Relaxed structures from a DFT study of these cases:
- a Si dangling bond (backed by three N) with Sb in place of the Si near the interface of Si3N4 on the polar faces of Al0.25Ga0.75N
- a Si dangling bond (backed by three N) near the interface of Si3N4 on the polar faces of Al0.25Ga0.75N

They can include metastable forms and reference structures, such as a clean host or a free molecule. Learned potentials proposed many of the starting structures, and made any amorphous part.

A periodic cell (Al20Ga55H20N146SbSi49, charge -2), relaxed in r2SCAN:
291
Lattice="11.4786 0 0 -0.4415 11.4701 0 -0.3003 -0.2072 23.7841" pbc="T T T"
H 7.353 10.252 0.013
N 10.196 1.18 0.462
N 0.077 6.617 0.581
N 9.189 4.399 0.72
N 6.996 1.982 0.846
N 3.846 2.701 0.807
N 0.762 3.511 0.832
N 6.084 5.017 0.848
N 2.141 8.883 0.841
N 10.578 9.659 0.837
N 4.317 11.058 0.753
N 5.253 8.03 0.924
N 1.644 0.399 0.958
N 3.116 5.79 0.974
N 8.305 7.346 0.951
N 7.478 10.406 1.006
Ga 8.758 2.475 1.221
Al 0.407 1.665 1.325
Ga 10.155 7.837 1.328
Al 9.259 10.949 1.297
Ga 6.542 0.257 1.376
Ga 3.38 0.88 1.392
Ga 5.679 3.173 1.406
Ga 2.591 4.068 1.433
Ga 10.973 4.86 1.403
Ga 1.809 7.039 1.383
Al 0.848 10.168 1.398
Ga 7.839 5.542 1.477
Al 4.773 6.263 1.472
Ga 6.993 8.625 1.543
Ga 3.914 9.328 1.484
N 9.235 10.927 3.229
N 0.362 1.744 3.257
N 8.803 2.503 3.256
N 10.977 4.833 3.321
N 10.107 7.827 3.298
N 0.868 10.059 3.318
N 6.533 0.187 3.354
N 3.501 0.943 3.362
N 5.66 3.309 3.375
N 2.583 4.04 3.397
N 7.832 5.532 3.4
N 4.83 6.323 3.394
N 1.746 7.102 3.385
N 3.904 9.31 3.419
N 6.954 8.601 3.456
Ga 1.694 0.434 3.884
Ga 10.105 1.23 3.93
Ga 7.004 1.996 3.901
Al 3.048 5.812 3.916
Ga 10.552 9.638 3.915
Ga 3.905 2.736 3.979
Ga 0.814 3.502 3.953
Ga 9.213 4.268 3.95
Al 6.089 5.042 3.979
Ga -0.025 6.597 3.987
Ga 8.338 7.331 3.977
Al 5.221 8.072 4.013
Al 2.146 8.846 3.99
Ga 7.46 10.428 3.954
Ga 4.353 11.136 4.014
N 3.002 5.83 5.848
N 1.699 0.45 5.873
N 10.103 1.216 5.888
N 6.992 1.946 5.891
N 3.896 2.737 5.926
N 0.781 3.532 5.914
N 9.259 4.289 5.905
N 6.108 5.032 5.865
N -0.025 6.548 5.942
N 8.339 7.352 5.916
N 5.194 8.122 5.894
N 2.169 8.843 5.894
N 10.54 9.642 5.872
N 7.426 10.447 5.913
N 4.372 11.121 5.975
Al 6.55 0.205 6.519
Ga 0.391 1.725 6.544
Ga 8.763 2.486 6.501
Ga 5.672 3.244 6.523
Ga 2.573 4.038 6.517
Al 10.989 4.79 6.514
Ga 7.877 5.546 6.49
Ga 4.776 6.31 6.512
Al 1.728 7.086 6.483
Ga 10.119 7.866 6.523
Ga 6.98 8.638 6.497
Al 3.896 9.361 6.516
Ga 0.835 10.138 6.534
Ga 9.214 10.906 6.531
Ga 3.455 0.952 6.553
N 6.537 0.209 8.425
N 8.758 2.493 8.445
N 10.998 4.78 8.408
N 7.827 5.545 8.425
N 1.733 7.09 8.373
N 6.944 8.621 8.441
N 3.922 9.325 8.404
N 3.422 0.994 8.518
N 0.419 1.69 8.516
N 5.63 3.276 8.483
N 2.614 3.997 8.478
N 4.829 6.308 8.471
N 10.11 7.905 8.463
N 0.847 10.183 8.508
N 9.212 10.905 8.484
Ga 9.204 4.304 9.017
Al 6.107 5.024 9.045
Ga -0.034 6.595 9.012
Ga 8.316 7.353 9
Al 5.22 8.084 9.021
Ga 10.089 1.225 9.1
Ga 6.979 1.992 9.085
Al 3.9 2.748 9.103
Ga 0.846 3.505 9.126
Ga 3.023 5.805 9.088
Ga 2.155 8.854 9.108
Ga 7.427 10.404 9.08
Ga 4.31 11.128 9.061
Al 1.717 0.443 9.16
Ga 10.561 9.688 9.185
N 9.2 4.31 10.935
N 6.127 4.995 10.937
N -0.01 6.636 10.928
N 8.343 7.379 10.902
N 5.203 8.082 10.902
N 10.066 1.286 11.041
N 3.901 2.76 11.001
N 2.964 5.832 11.031
N 7.423 10.411 11.039
N 4.26 11.046 10.998
N 1.678 0.442 11.074
N 7.036 1.982 11.051
N 0.819 3.482 11.119
N 2.179 8.806 11.072
N 10.556 9.752 11.197
Ga 10.977 4.862 11.514
Ga 6.977 8.59 11.547
Ga 6.457 0.172 11.592
Al 0.349 1.694 11.646
Al 8.786 2.574 11.561
Ga 5.666 3.226 11.642
Ga 7.863 5.618 11.57
Ga 4.782 6.269 11.556
Ga 10.102 7.892 11.582
Al 3.927 9.266 11.607
Ga 3.461 0.96 11.713
Al 1.672 7.069 11.667
Ga 2.598 4.05 11.795
Ga 9.125 11.019 11.764
Ga 0.94 10.113 11.881
H 0.235 1.485 13.221
H 3.623 1.1 13.278
N 6.08 0.045 13.417
N 8.946 2.94 13.355
N 10.818 5.196 13.428
N 4.994 6.11 13.449
N 6.971 8.263 13.418
N 8.091 5.768 13.472
N 1.397 7.161 13.523
N 10 7.811 13.462
N 4.057 8.702 13.546
N 5.559 3.152 13.731
N 2.92 4.282 13.668
N 9.02 -0.009 13.787
N 1.557 9.841 13.818
H -0.006 4.527 13.873
Si 9.172 4.562 13.896
H 6.527 3.418 13.952
Si 8.4 7.422 13.983
Si 5.487 7.618 14.044
H 4.261 9.631 13.952
Si -0.205 6.844 14.108
Si 4.521 4.665 14.219
H 0.439 2.637 14.323
Si 2.374 8.351 14.312
H 9.315 10.974 14.357
Si 5.616 1.362 14.488
Si 6.948 11.198 14.474
Si 8.845 1.729 14.552
N 0.54 3.382 15.02
N 7.274 1.398 15.134
Si 0.898 10.62 15.13
Si 2.154 3.899 15.152
N 1.536 0.822 15.399
N 9.239 4.327 15.548
N 10.673 10.672 15.544
N 10.09 1.836 15.743
N 3.369 2.753 15.723
N 8.473 7.907 15.658
N 6.554 10.174 15.742
N 4.656 0.471 15.771
N -0.381 6.814 15.842
N 5.696 7.657 15.753
N 4.654 4.858 15.936
Si 10.6 3.449 16.05
N 2.788 8.044 15.982
Si -0.1 0.833 16.142
H 9.113 5.139 16.139
Si 3.029 1.196 16.182
N 1.881 5.232 16.292
Si 7.05 8.619 16.285
Si 9.805 7.623 16.73
Si 4.356 7.918 16.738
N 1.284 10.044 16.765
Si 5.262 10.85 16.784
Si 4.552 3.358 16.859
H 6.492 2.141 16.992
Si 0.407 5.745 17.046
Si 3.385 5.393 17.064
Si -0.371 10.244 17.183
N 4.229 9.56 17.353
N 10.984 4.192 17.509
Si 2.496 9.157 17.46
N 5.698 2.366 17.594
N 2.631 1.389 17.831
Sb 7.344 5.671 17.788
N 9.307 6.455 17.829
N 10.294 8.952 17.791
N -0.164 0.388 17.865
N 3.987 6.709 17.929
N 6.839 0.054 18.009
N 7.162 8.774 17.983
N 3.528 4.03 18.078
H 2.098 0.649 18.261
N 0.45 6.747 18.47
Si 7.368 10.314 18.754
Si 2.752 2.763 18.869
Si 5.96 1.19 19.03
N 9.499 2.248 19.04
Si 9.89 3.931 18.967
Si 10.332 6.481 19.206
N 2.07 8.833 19.172
Si 10.304 0.743 19.273
H 8.538 2.245 19.429
N 8.284 4.611 19.36
N 8.975 10.704 19.351
Si 6.593 7.861 19.497
Si 10.082 9.316 19.5
Si 4.22 6.295 19.664
N 4.94 -0.173 19.769
N 1.33 3.043 19.831
Si 1.497 7.271 19.77
N 3.906 2.352 20.039
N 10.851 4.987 19.961
N 5.443 4.973 20.093
N 2.486 5.878 20.082
N 4.894 7.894 20.056
N 9.754 7.794 20.152
N 6.687 9.641 20.18
N 6.529 2.184 20.27
N 2.172 0.325 20.364
Si 1.075 4.668 20.435
N -0.027 9.891 20.44
Si 1.737 10.057 20.439
Si 7.171 5.232 20.513
Si 3.827 0.75 20.618
Si 5.252 3.248 20.605
Si 4.84 9.642 20.618
N 7.337 6.918 20.784
Si 1.145 1.6 20.9
N 10.996 0.965 20.997
H -0.392 10.697 20.963
N 0.658 7.395 21.426
H 0.122 8.264 21.398
Si 8.736 7.536 21.519
N 3.134 9.797 21.543
H 7.589 1.042 21.576
Si 7.297 10.167 21.748
N 8.332 0.395 21.92
N 7.332 4.525 22.143
N 0.78 4.838 22.176
N 5.553 10.11 22.244
N 4.072 0.886 22.319
Si 9.78 1.29 22.334
N 4.682 3.534 22.282
N 9.588 6.102 22.323
N 8.434 9.019 22.295
N 1.688 2.297 22.396
N 10.097 3.068 22.401
H 5.276 6.112 22.522
Si -0.138 6.253 22.515
Si 8.963 4.463 22.73
Si 3.487 2.393 22.845
Si 4.056 10.771 22.761
Si 0.385 3.353 22.881
Si 5.733 4.752 22.877
H 1.921 8.658 23.602
H 10.14 9.434 23.597
H 7.925 7.223 23.722
H 4.982 7.873 23.686

A periodic cell (Al20Ga55H20N146SbSi49), relaxed in r2SCAN:
291
Lattice="11.4786 0 0 -0.4415 11.4701 0 -0.3003 -0.2072 23.7841" pbc="T T T"
H 7.341 10.283 0.021
N 10.214 1.201 0.496
N 0.054 6.636 0.556
N 9.218 4.407 0.725
N 7.018 1.975 0.783
N 3.869 2.731 0.816
N 6.127 5.014 0.756
N 2.14 8.902 0.831
N 10.576 9.683 0.823
N 4.309 11.09 0.773
N 1.651 0.424 0.94
N 0.781 3.527 0.851
N 3.123 5.809 0.935
N 8.322 7.371 0.927
N 5.262 8.042 0.897
N 7.487 10.419 1.01
Ga 8.763 2.495 1.266
Ga 10.157 7.861 1.342
Al 9.266 10.966 1.327
Ga 6.549 0.271 1.411
Ga 3.375 0.909 1.425
Al 0.424 1.685 1.363
Ga 5.716 3.184 1.402
Ga 10.992 4.881 1.427
Al 4.789 6.266 1.434
Ga 1.812 7.053 1.368
Al 0.856 10.193 1.406
Ga 2.611 4.1 1.455
Ga 7.861 5.574 1.458
Ga 7 8.63 1.544
Ga 3.916 9.334 1.484
N 9.241 10.938 3.24
N 0.371 1.756 3.275
N 8.804 2.513 3.264
N 10.984 4.846 3.331
N 10.116 7.843 3.299
N 0.873 10.078 3.318
N 6.539 0.204 3.362
N 3.503 0.96 3.375
N 5.679 3.319 3.356
N 2.594 4.057 3.401
N 7.84 5.546 3.375
N 4.842 6.326 3.36
N 1.751 7.112 3.366
N 3.909 9.32 3.41
N 6.959 8.612 3.451
Ga 1.699 0.446 3.917
Ga 10.112 1.24 3.949
Ga 7.009 2.008 3.934
Al 3.057 5.83 3.92
Ga 10.561 9.65 3.933
Ga 3.918 2.754 3.988
Ga 0.824 3.517 3.972
Ga 9.217 4.286 3.959
Al 6.1 5.055 3.974
Ga -0.017 6.613 3.998
Ga 8.344 7.344 3.981
Al 5.226 8.077 4.008
Al 2.149 8.857 3.989
Ga 7.465 10.434 3.969
Ga 4.355 11.144 4.025
N 3.005 5.843 5.846
N 1.7 0.459 5.889
N 10.104 1.226 5.898
N 6.993 1.954 5.902
N 3.902 2.749 5.928
N 0.783 3.542 5.924
N 9.259 4.298 5.906
N 6.112 5.04 5.858
N -0.024 6.558 5.945
N 8.341 7.358 5.915
N 5.196 8.127 5.888
N 2.17 8.851 5.891
N 10.542 9.65 5.882
N 7.427 10.454 5.92
N 4.375 11.128 5.977
Al 6.551 0.21 6.531
Ga 8.766 2.496 6.516
Ga 5.675 3.257 6.535
Ga 2.577 4.05 6.524
Al 10.989 4.8 6.524
Ga 7.878 5.555 6.499
Ga 4.779 6.318 6.516
Al 1.728 7.095 6.49
Ga 10.118 7.873 6.534
Ga 6.98 8.642 6.504
Al 3.898 9.364 6.518
Ga 0.837 10.144 6.548
Ga 9.216 10.914 6.544
Ga 3.459 0.962 6.56
Ga 0.392 1.735 6.56
N 6.535 0.212 8.434
N 10.99 4.787 8.419
N 7.825 5.549 8.433
N 1.724 7.093 8.378
N 6.943 8.623 8.446
N 3.92 9.327 8.407
N 3.421 0.998 8.521
N 0.416 1.697 8.529
N 8.756 2.498 8.456
N 5.631 3.28 8.491
N 2.611 4.003 8.483
N 4.826 6.312 8.473
N 10.103 7.908 8.473
N 0.844 10.189 8.519
N 9.21 10.911 8.494
Ga 9.197 4.307 9.031
Ga -0.042 6.6 9.025
Ga 8.312 7.356 9.015
Al 5.219 8.088 9.026
Ga 10.085 1.231 9.112
Ga 6.979 1.994 9.095
Al 3.897 2.753 9.101
Ga 0.84 3.513 9.133
Al 6.105 5.029 9.05
Ga 3.018 5.813 9.087
Ga 2.151 8.855 9.109
Ga 7.425 10.404 9.085
Ga 4.307 11.131 9.063
Al 1.717 0.45 9.166
Ga 10.557 9.689 9.19
N 6.119 4.997 10.943
N -0.032 6.638 10.946
N 8.331 7.375 10.923
N 5.2 8.084 10.91
N 3.895 2.761 10.999
N 9.184 4.305 10.954
N 2.953 5.84 11.032
N 7.421 10.406 11.046
N 4.254 11.046 11.002
N 1.68 0.45 11.086
N 10.06 1.29 11.056
N 7.031 1.976 11.066
N 0.808 3.49 11.131
N 2.169 8.803 11.073
N 10.548 9.75 11.207
Ga 10.956 4.862 11.525
Ga 6.455 0.163 11.591
Al 8.778 2.572 11.584
Ga 5.66 3.226 11.631
Ga 7.85 5.614 11.585
Ga 4.772 6.27 11.551
Ga 10.084 7.897 11.604
Ga 6.971 8.591 11.561
Al 3.917 9.264 11.6
Ga 3.466 0.964 11.708
Al 0.345 1.699 11.65
Al 1.654 7.068 11.67
Ga 2.594 4.054 11.775
Ga 9.121 11.019 11.758
Ga 0.932 10.115 11.862
H 0.223 1.484 13.226
H 3.702 1.121 13.285
N 6.076 0.009 13.421
N 8.933 2.935 13.394
N 10.773 5.198 13.447
N 4.989 6.11 13.447
N 6.955 8.276 13.446
N 8.052 5.757 13.502
N 1.362 7.154 13.535
N 9.96 7.814 13.496
N 4.034 8.695 13.544
N 2.934 4.28 13.646
N 5.559 3.143 13.728
N 9.002 -0.011 13.805
N 1.546 9.837 13.797
H 6.53 3.397 13.945
H -0.035 4.532 13.867
Si 9.134 4.559 13.939
H 4.235 9.629 13.941
Si 8.364 7.406 14.009
Si 5.462 7.62 14.039
Si -0.243 6.838 14.113
Si 4.532 4.66 14.205
H 0.432 2.625 14.271
Si 2.352 8.348 14.296
Si 5.588 1.344 14.448
H 9.301 10.961 14.358
Si 6.936 11.176 14.486
Si 8.823 1.708 14.57
N 0.532 3.372 14.972
N 7.243 1.379 15.15
Si 2.145 3.9 15.103
Si 0.857 10.588 15.099
N 1.494 0.786 15.391
N 10.628 10.633 15.517
N 9.204 4.312 15.609
N 3.338 2.731 15.685
N 8.415 7.831 15.719
N 4.634 0.467 15.764
N 10.074 1.818 15.787
N 5.65 7.651 15.754
N 6.56 10.165 15.785
N 4.672 4.842 15.938
N -0.429 6.774 15.859
Si 10.617 3.436 16.012
N 2.767 8.05 15.974
Si 2.994 1.174 16.14
Si -0.127 0.779 16.152
H 9.106 5.117 16.216
N 1.909 5.264 16.218
Si 6.997 8.579 16.308
Si 4.319 7.936 16.725
N 1.226 9.977 16.726
Si 4.489 3.35 16.823
Si 9.743 7.524 16.764
Si 5.232 10.852 16.762
H 6.396 2.091 16.928
Si 3.394 5.406 17.039
Si 0.465 5.756 16.998
Si -0.421 10.145 17.129
Si 2.463 9.154 17.443
N 4.194 9.58 17.363
N -0.384 4.163 17.46
N 5.658 2.381 17.578
N 2.573 1.348 17.794
N 10.224 8.885 17.784
N -0.165 0.257 17.864
N 9.321 6.336 17.913
N 3.96 6.737 17.93
N 6.811 0.107 18.018
N 3.425 4.005 18.015
N 7.035 8.752 18.027
H 2.005 0.612 18.188
H 8.943 2.063 18.325
Sb 7.404 5.752 18.446
N 0.502 6.757 18.431
Si 7.337 10.351 18.737
Si 2.662 2.734 18.797
Si 10.153 3.827 18.916
Si 5.836 1.24 18.971
N 9.696 2.137 19.011
Si 10.447 6.457 19.199
N 2.044 8.861 19.182
Si 10.39 0.611 19.31
N 8.445 4.238 19.3
N 8.949 10.645 19.383
Si 10.067 9.258 19.49
Si 6.45 8.142 19.634
Si 4.146 6.343 19.665
N 4.92 -0.084 19.787
N 1.307 3.038 19.85
Si 1.481 7.3 19.784
N 3.877 2.334 19.936
N 5.232 5.042 19.939
N 10.933 4.961 19.939
N 2.451 5.908 20.11
N 4.805 7.988 20.102
N 6.38 2.388 20.221
N 7.379 6.877 20.236
N 9.838 7.734 20.156
N 6.607 9.783 20.185
N 2.135 0.345 20.371
N -0.062 9.887 20.434
Si 1.692 10.081 20.437
Si 4.938 3.504 20.52
Si 7.543 3.515 20.492
Si 1.124 4.684 20.477
Si 3.772 0.783 20.641
Si 4.73 9.744 20.657
Si 1.127 1.61 20.933
N 10.994 0.923 21.038
H -0.439 10.653 21.003
Si 8.643 7.373 21.33
N 0.646 7.408 21.44
H 0.093 8.264 21.413
N 3.097 9.884 21.549
Si 7.242 10.111 21.775
N 8.365 0.305 22.049
N 7.452 4.106 22.097
N 4.58 3.654 22.226
N 0.775 4.855 22.197
N 9.533 6.029 22.248
N 8.212 8.778 22.187
N 4.088 0.957 22.317
H 5.744 6.096 22.345
N 5.506 10.154 22.261
Si 9.83 1.243 22.412
N 1.707 2.324 22.402
N 10.154 3.031 22.403
H 7.592 0.811 22.503
Si -0.175 6.261 22.516
Si 9.037 4.399 22.752
Si 5.845 4.696 22.786
Si 4.03 10.836 22.805
Si 3.475 2.44 22.875
Si 0.415 3.369 22.913
H 1.913 8.676 23.593
H 10.206 9.449 23.583
H 7.964 7.32 23.7
H 4.997 7.905 23.661

A periodic cell (Al20Ga55H20N146SbSi49, charge +1, net moment 1 μB), relaxed in r2SCAN:
291
Lattice="11.4786 0 0 -0.4415 11.4701 0 -0.3003 -0.2072 23.7841" pbc="T T T"
H 7.37 10.269 0.021
N 10.219 1.197 0.499
N 0.054 6.636 0.556
N 9.226 4.4 0.722
N 7.024 1.971 0.774
N 3.881 2.734 0.808
N 6.15 5.007 0.751
N 2.146 8.9 0.83
N 10.583 9.684 0.824
N 4.312 11.088 0.773
N 1.657 0.426 0.928
N 0.79 3.527 0.85
N 3.132 5.807 0.918
N 8.331 7.371 0.933
N 5.271 8.04 0.892
N 7.496 10.415 1.01
Ga 8.765 2.492 1.277
Al 9.274 10.963 1.339
Ga 6.557 0.266 1.414
Ga 3.378 0.909 1.43
Al 0.433 1.683 1.368
Ga 5.726 3.174 1.415
Ga 10.999 4.878 1.432
Al 4.796 6.265 1.429
Ga 1.821 7.051 1.368
Ga 10.163 7.864 1.353
Al 0.864 10.195 1.408
Ga 2.621 4.103 1.458
Ga 7.88 5.576 1.468
Ga 3.922 9.329 1.487
Ga 7.007 8.627 1.551
N 9.247 10.938 3.245
N 0.378 1.756 3.276
N 8.808 2.512 3.267
N 10.99 4.845 3.332
N 10.123 7.844 3.304
N 0.88 10.08 3.317
N 6.545 0.203 3.361
N 3.508 0.961 3.374
N 5.686 3.318 3.358
N 2.601 4.057 3.4
N 7.847 5.545 3.379
N 4.848 6.324 3.354
N 1.757 7.11 3.362
N 3.916 9.319 3.41
N 6.965 8.611 3.454
Ga 1.705 0.446 3.924
Ga 7.015 2.005 3.942
Al 3.064 5.83 3.925
Ga 10.569 9.651 3.939
Ga 10.119 1.24 3.955
Ga 3.922 2.754 3.992
Ga 0.831 3.517 3.976
Ga 9.223 4.284 3.966
Al 6.106 5.056 3.977
Ga -0.01 6.612 4.001
Ga 8.351 7.345 3.987
Al 5.232 8.075 4.01
Al 2.155 8.856 3.99
Ga 7.47 10.433 3.974
Ga 4.36 11.144 4.026
N 3.009 5.844 5.847
N 1.705 0.46 5.892
N 10.109 1.227 5.901
N 6.997 1.955 5.906
N 3.906 2.751 5.93
N 0.788 3.543 5.925
N 9.263 4.298 5.909
N 6.116 5.041 5.859
N -0.019 6.558 5.947
N 8.345 7.359 5.918
N 5.199 8.127 5.888
N 2.173 8.852 5.892
N 10.547 9.652 5.885
N 7.431 10.455 5.923
N 4.378 11.129 5.978
Al 6.554 0.211 6.534
Ga 8.771 2.497 6.52
Ga 5.679 3.258 6.538
Ga 2.581 4.052 6.526
Al 10.993 4.801 6.527
Ga 7.882 5.556 6.501
Ga 4.783 6.319 6.519
Al 1.731 7.096 6.493
Ga 10.123 7.874 6.535
Ga 6.984 8.642 6.505
Al 3.901 9.365 6.519
Ga 9.22 10.915 6.546
Ga 3.463 0.964 6.563
Ga 0.396 1.737 6.564
Ga 0.842 10.145 6.551
N 6.537 0.214 8.436
N 10.992 4.789 8.422
N 7.827 5.551 8.435
N 1.726 7.096 8.381
N 6.945 8.624 8.447
N 3.922 9.33 8.409
N 3.424 1.002 8.525
N 0.419 1.699 8.534
N 8.758 2.499 8.46
N 5.632 3.282 8.495
N 2.612 4.006 8.486
N 4.827 6.314 8.476
N 10.106 7.911 8.475
N 0.847 10.193 8.523
N 9.213 10.914 8.496
Ga 9.198 4.309 9.031
Al 6.107 5.032 9.048
Ga -0.041 6.603 9.025
Ga 8.314 7.358 9.014
Al 5.22 8.09 9.024
Ga 10.088 1.234 9.113
Ga 6.981 1.995 9.094
Al 3.898 2.756 9.103
Ga 0.842 3.516 9.133
Ga 3.019 5.814 9.088
Ga 2.153 8.857 9.108
Ga 7.428 10.406 9.081
Ga 4.308 11.133 9.061
Al 1.72 0.455 9.17
Ga 10.559 9.691 9.187
N 6.118 5.001 10.942
N -0.033 6.642 10.947
N 8.332 7.379 10.924
N 5.199 8.087 10.91
N 3.894 2.766 11.007
N 9.182 4.307 10.955
N 2.952 5.841 11.037
N 7.423 10.408 11.043
N 4.253 11.05 11.003
N 1.685 0.459 11.099
N 10.063 1.294 11.06
N 7.031 1.977 11.069
N 0.808 3.495 11.135
N 2.166 8.806 11.076
N 10.549 9.754 11.207
Ga 10.954 4.866 11.519
Ga 4.772 6.273 11.542
Ga 6.458 0.161 11.583
Al 8.778 2.574 11.583
Ga 5.664 3.231 11.623
Ga 7.85 5.618 11.577
Ga 10.084 7.902 11.601
Ga 6.97 8.595 11.556
Al 3.914 9.267 11.594
Ga 3.475 0.97 11.705
Al 0.345 1.707 11.655
Al 1.652 7.071 11.666
Ga 9.122 11.021 11.75
Ga 2.59 4.059 11.776
Ga 0.929 10.121 11.857
H 0.224 1.507 13.236
H 3.766 1.146 13.296
N 6.074 -0.012 13.414
N 8.925 2.938 13.396
N 10.766 5.202 13.444
N 4.979 6.113 13.444
N 6.949 8.281 13.445
N 8.044 5.761 13.498
N 1.36 7.154 13.538
N 9.957 7.819 13.497
N 4.025 8.698 13.543
N 5.554 3.145 13.734
N 2.933 4.265 13.664
N 8.998 -0.008 13.806
N 1.535 9.847 13.802
H -0.041 4.538 13.859
Si 9.126 4.563 13.931
H 4.232 9.635 13.931
H 6.527 3.393 13.954
Si 8.359 7.408 14
Si 5.455 7.624 14.028
Si -0.248 6.84 14.106
Si 4.537 4.661 14.196
H 0.426 2.647 14.266
Si 2.341 8.358 14.288
Si 5.571 1.331 14.417
H 9.299 10.967 14.356
Si 6.934 11.171 14.479
Si 8.809 1.708 14.565
N 0.525 3.383 14.983
N 7.226 1.374 15.139
Si 2.135 3.907 15.117
Si 0.85 10.603 15.102
N 1.49 0.804 15.398
N 10.622 10.652 15.524
N 9.194 4.326 15.606
N 5.637 7.653 15.746
N 8.409 7.83 15.715
N 4.62 0.479 15.759
N 10.055 1.829 15.794
N 3.319 2.765 15.753
N 6.552 10.163 15.783
N 4.691 4.854 15.937
N -0.427 6.77 15.859
Si 10.6 3.444 16.007
N 2.748 8.059 15.972
Si -0.139 0.797 16.154
Si 2.988 1.183 16.15
H 9.11 5.142 16.2
N 1.916 5.244 16.27
Si 6.989 8.574 16.298
Si 4.306 7.966 16.704
N 1.215 10.001 16.738
Si 5.225 10.857 16.747
Si 4.54 3.362 16.816
Si 9.742 7.532 16.753
H 6.413 2.068 16.906
Si 3.422 5.431 17.024
Si 0.453 5.759 17.01
Si -0.434 10.165 17.136
Si 2.447 9.164 17.442
N 4.18 9.594 17.357
N 11.084 4.153 17.464
N 5.685 2.372 17.563
N 2.563 1.368 17.803
N 10.212 8.894 17.78
N -0.187 0.28 17.875
N 9.311 6.34 17.902
N 3.95 6.767 17.914
N 6.813 0.094 18.01
N 7.021 8.732 18.024
N 3.515 4.037 18.067
H 1.98 0.645 18.2
H 8.936 2.052 18.341
Sb 7.418 5.737 18.412
N 0.469 6.768 18.434
Si 7.326 10.333 18.735
Si 2.675 2.738 18.815
Si 10.147 3.826 18.914
Si 5.84 1.219 18.955
N 9.637 2.129 19.083
Si 10.421 6.453 19.201
N 2.03 8.865 19.18
Si 10.378 0.6 19.334
N 8.447 4.237 19.278
N 8.934 10.636 19.392
Si 10.047 9.252 19.487
Si 4.059 6.407 19.636
Si 6.431 8.122 19.625
N 4.919 -0.092 19.776
N 1.318 3.054 19.849
N 5.104 5.016 19.825
Si 1.429 7.324 19.788
N 3.891 2.316 19.935
N 10.92 4.96 19.939
N 2.41 5.938 20.101
N 9.792 7.729 20.148
N 4.783 7.983 20.106
N 6.394 2.384 20.189
N 7.337 6.83 20.228
N 6.594 9.762 20.181
N 2.127 0.347 20.364
N -0.076 9.882 20.426
Si 1.678 10.085 20.434
Si 7.673 3.381 20.482
Si 4.966 3.456 20.523
Si 1.106 4.695 20.48
Si 3.769 0.759 20.643
Si 4.723 9.748 20.657
Si 1.127 1.613 20.935
N 10.997 0.918 21.045
H -0.456 10.635 21.01
Si 8.614 7.346 21.333
N 0.608 7.419 21.439
H 0.055 8.273 21.427
N 3.09 9.898 21.538
Si 7.229 10.097 21.774
N 8.366 0.294 22.054
N 7.49 4.034 22.065
N 4.624 3.64 22.211
N 0.768 4.863 22.195
N 9.519 6.018 22.246
N 8.177 8.749 22.183
N 4.094 0.955 22.311
H 5.805 6.012 22.272
N 5.497 10.152 22.254
Si 9.836 1.23 22.432
N 1.722 2.335 22.392
N 10.17 3.021 22.4
H 7.606 0.783 22.549
Si -0.189 6.264 22.527
Si 9.053 4.381 22.754
Si 5.902 4.639 22.802
Si 4.029 10.835 22.812
Si 3.485 2.436 22.873
Si 0.428 3.372 22.917
H 1.917 8.676 23.592
H 10.22 9.451 23.585
H 7.972 7.32 23.706
H 5.008 7.91 23.656
